hydroxylated (101) face of α-cristobalite SiO2 with 4.9 OH nm⁻² present as single silanols, band of the torsion of OH bonded to Si (mixed with the antisymmetric Ru-C stretch of C bonded to O and Ru; one mode per cell) at the reacting site after the step Ru(chd)(CO)3 → Ru(chd)(CO)2* + CO (chd = 1,3-cyclohexadiene), 1.6 nm² supercell
functional: r²SCAN+rVV10
remark: such values missed their lab check in r2SCAN+rVV10; the product may have lower forms
vibrational frequency in the harmonic approximation: 528 cm⁻¹